First-principles data

With SevenNet-0 (machine-learned potential), we obtain for ZrTi$_3$Si$_2$Ge$_2$ (No. 6) (remark: without LO-TO splitting) a top zone-centre optical mode of 354 1/cm.
Calculations on CuNb$_2$O$_6$ (copper niobate) (No. 2) with PBEsol+U (remark: not the ground state; doubtful) yield an electron effective mass m* of 2.09 m_0.
Calculations on Zr₂SSeTe₂ (Pm, monoclinic) with BEEF-vdW yield an atomic volume of 30 Å^3/atom.
Calculations on Pb$_5$STe$_4$ (No. 160) with MACE-MPA-0 (machine-learned potential) (remark: doubtful: it relaxed to a cell whose proportions differ from the given one's by over 8%; without LO-TO splitting) yield a top zone-centre optical mode of 173 1/cm.
Calculations on Mg$_2$SnS$_3$O (No. 8) with hybrid DFT (HSE06) yield a K$_0$ of 49 GPa.
Calculations on ReRh$_2$ (No. 63) with SevenNet-0 (machine-learned potential) yield an atomic volume of 14 Å^3/atom.
With HSEsol, we obtain for Lu$_2$PtAl$_3$ (No. 166) a theoretical E$_g$ of 0.0 eV.
Calculations on MgZr$_2$Ir$_3$ (No. 123) with DFT (r2SCAN) yield a DOS near E$_F$ (about ±0.2 eV) of 0.461 states/eV per atom, a polarization-averaged intraband plasma energy of 5.036 eV, a Drude ħω_p (ab-plane component) of 6.008 eV, a c-axis Drude plasma frequency of 1.976 eV, a ρ$_{0λ}$ averaged over transport directions of 12.53 10⁻¹⁶ Ω m² and a bulk resistivity × MFP, basal plane of 8.850 10⁻¹⁶ Ω m².
With MACE-MPA-0 (machine-learned potential), we obtain for Sr$_2$CuSi (No. 38) a formation enthalpy of -0.3 eV/atom.
With PET-OMat-S (machine-learned potential), we obtain for K$_3$In$_2$I$_5$ (No. 139) a C$_{44}$ of 3.19 GPa, a ν$_H$ of 0.283, a polycrystalline longitudinal sound velocity of 2.271 km s⁻¹, a transverse wave speed c$_T$ in a polycrystalline solid of 1.250 km s⁻¹ and a Debye temperature from elastic constants of 116.4 K.
Calculations on Mg$_3$Au$_4$Al (No. 123) with DFT (r2SCAN) yield an intrinsic resistivity at 300 K of 9 μΩ-cm.
With MACE-MPA-0 (machine-learned potential), we obtain for Sr$_3$Al$_2$O$_6$ (tristrontium aluminate) (No. 139) a formation enthalpy of -3.0 eV/atom. In the lab, Sr3Al2O6 (Pa-3) shows a formation enthalpy of -3544.7 kJ/mol (298 K).
With rev-vdW-DF2, we obtain for Si$_4$Ge$_3$Sn (No. 160) a DOS near E$_F$ (about ±0.2 eV) of 0.081 states/eV per atom.
With DFT (r2SCAN), we obtain for Sc$_2$SSe$_2$ (No. 12) a frequency of the lowest Γ-point optical mode (negative values denote imaginary frequencies) of 102.1 1/cm, an orientation-averaged phonon thermal conductivity at 300 K of 4.592 W m⁻¹ K⁻¹ and a mean κ$_{lat}$ of the monoisotopic crystal at T = 300 K of 4.657 W m⁻¹ K⁻¹.
Calculations on Bi4Se3O4 (Amm2) (-2.4% biaxial strain in the (010) plane) with DFT (PBEsol) (remark: without LO-TO splitting) yield a top zone-centre optical mode of 411 1/cm.
With MACE-MPA-0 (machine-learned potential), we obtain for LiCaCoH$_6$ (No. 216) (+2% equibiaxial strain in (110)) an E(ε) − E(0) of 1.957 meV atom⁻¹ and an average in-plane stress (σ$_{xx}$ + σ$_{yy}$)/2 (tensile > 0) of 1.705 GPa.
With DFT (PBEsol), we obtain for Zr$_2$PtPdGa$_2$ (No. 187) a formation enthalpy of -0.9 eV/atom.
Calculations on KRbLaYTe$_4$ (No. 10) with PET-OMat-S (machine-learned potential) yield an atomic volume of 39 Å^3/atom.
Calculations on scheelite-type yttrium orthovanadate with WC (remark: doubtful: it includes the strain energy of another functional's geometry) yield a total energy with respect to the I41/amd structure of 22.14 meV atom⁻¹.
With DFT (PBEsol), we obtain for KInH$_2$ (No. 63) (remark: doubtful) a hole eff. mass (directional harmonic avg.) of 0.158 m_0.
With MACE-MPA-0 (machine-learned potential), we obtain for Hf$_2$CoCuGe$_2$ (No. 156) a frequency of the lowest Γ-point optical mode (negative values denote imaginary frequencies) of 97.04 1/cm.
With hybrid DFT (HSE06), we obtain for CdAsO$_2$Cl (No. 11) a theoretical E$_g$^dir of 3.959 eV.
Calculations on Ba$_4$SbAs (No. 123) with HSE12 yield an atomic volume of 43 Å^3/atom.
Calculations on CuAsS (No. 164) (at the lattice parameters of CuAsSe) with hybrid DFT (HSE06) yield a DOS near E$_F$ (about ±0.2 eV) of 0.234 states/eV per atom.